DFT results

cubic Mo₃Al₂C (space group P4₁32, #213), +3% biaxial strain in the (110) plane
functional: GGA-PBEsol
DOS within ~0.4 eV of EF: 0.647 states/eV per atom
E(ε) − E(0): 24.80 meV/atom
⟨σ∥⟩ (tension positive): 10.06 GPa

hexagonal CoNi₂InSb (space group P-6m2, #187)
functional: GGA-PBEsol
single-crystal elastic constant C33: 269.4 GPa
single-crystal elastic constant C44: 54.31 GPa
VRH Poisson's ratio: 0.326
speed of sound (longitudinal, polycrystalline): 4.973 km/s
polycrystalline shear wave velocity: 2.528 km/s
Debye temperature ΘD from the average sound velocity: 341.5 K

hexagonal RhRu₆Pt (space group P-6m2, #187)
functional: PET-OMat-S (machine-learned potential)
single-crystal elastic constant C44: 114.2 GPa
VRH Poisson's ratio: 0.287
speed of sound (longitudinal, polycrystalline): 5.928 km/s
polycrystalline shear wave velocity: 3.237 km/s
Debye temperature ΘD from the average sound velocity: 445.9 K

monoclinic C₅H₄N₂Se₂ (space group P2₁/m, #11), +1% biaxial strain in the (010) plane
functional: rVV10
E(ε) − E(0): 0.421 meV/atom
⟨σ∥⟩ (tension positive): 0.547 GPa

Nb₂Co₃Si Laves phase
functional: r²SCAN
computed energy gap: 0.0 eV

4H-SiC (space group P63mc), +1.5% shear strain between [1-100] and [11-20]
functional: TASK
computed energy gap: 2.8 eV
measured: unstrained SiC (4H, P63mc): band gap 3.3 eV

tetragonal Fe₂PtAlC (space group P4/mmm, #123)
functional: PBEsol+DMFT
largest persistent d-electron local moment in the paramagnet: 0.981 μB
largest instantaneous d-shell magnetic moment: 1.944 μB
m*/m_band: 2.504

monoclinic VZr₅C₆ (space group C2/m, #12)
functional: BEEF-vdW
DOS within ~0.4 eV of EF: 0.293 states/eV per atom

tetragonal LaPdAuSn₂ (space group P4/nmm, #129), +0.75% uniaxial strain along [110]
functional: vdW-DF-C09
DOS within ~0.2 eV of EF: 0.407 states/eV per atom
E(ε) − E(0): 0.306 meV/atom
stress along the uniaxial loading direction (positive for tension): 0.531 GPa

monoclinic HfZr₂VTe₈ (space group P2/m, #10)
functional: HISS
computed energy gap: 0.0 eV

triclinic C₁₆H₄Br₄N₄ (space group P-1, #2), +3.6% biaxial strain in the (100) plane
functional: vdW-DF2
computed Eg (direct): 1.721 eV

trigonal Ac₂SeTeH₂ (space group P-3m1, #164)
functional: r²SCAN
bulk modulus B: 63 GPa

CaCu2As2 (space group P4/nmm)
functional: SevenNet-0 (machine-learned potential)
bulk modulus B: 83 GPa

trigonal Ba₂SrZr₂PbO₉ (space group P-3m1, #164)
functional: SCAN
CBM effective mass: 0.65 mₑ

cubic TaNbNiAl (space group F-43m, #216)
functional: r2SCAN+rVV10
average volume per atom: 15 Å3/atom

cubic Rb₂LiInH₆ (space group Fm-3m, #225)
functional: GGA-PBEsol
harmonic mean of the directional hole effective masses: 0.446 mₑ
isotropic shear modulus μ (Hill approximation): 21.50 GPa
polycrystalline Young's modulus (Hill): 51.40 GPa
VRH Poisson's ratio: 0.195
speed of sound (longitudinal, polycrystalline): 3.986 km/s

tetragonal Nb₂MoRu₄Ag (space group P4/mmm, #123)
functional: MACE-MPA-0 (machine-learned potential)
remark: doubtful: it relaxed to a cell whose proportions differ from the given one's by over 8%
single-crystal elastic constant C44: 96.60 GPa
VRH Poisson's ratio: 0.366
speed of sound (longitudinal, polycrystalline): 5.650 km/s
polycrystalline shear wave velocity: 2.597 km/s
Debye temperature ΘD from the average sound velocity: 348.6 K

monoclinic LiNCO (space group Pm, #6)
functional: evGW0@r2SCAN
computed Eg (direct): 7.976 eV
median optical transition energy E_med: 10.72 eV

cubic NaAg₃TiTe₄ (space group P-43m, #215)
functional: SevenNet-l3i5 (machine-learned potential)
average volume per atom: 33 Å3/atom

monoclinic LiP₂VS₆ (space group P2/c, #13)
functional: M06-SX
remark: not the ground state
maximum local spin moment: 1.973 μB

rhombohedral Fe₄CoSn₂ (space group R-3m, #166)
functional: SevenNet-0 (machine-learned potential)
average volume per atom: 14 Å3/atom

trigonal BaSn₂Te₃ (space group P-3m1, #164), +2.4% uniaxial strain along [0001], other dimensions held
functional: r²SCAN
E(ε) − E(0): 3.740 meV/atom
stress along the uniaxial loading direction (positive for tension): 1.451 GPa

Au3AsSeS2 (space group Cm)
functional: PET-OMat-S (machine-learned potential)
remark: doubtful: it includes the strain energy of another functional's geometry
E_form: 0.0 eV/atom

rhombohedral LaAsO₃ (space group R3m, #160), on the lattice of LuAsO3
functional: r2SCAN+D3(BJ)
computed energy gap: 3.7 eV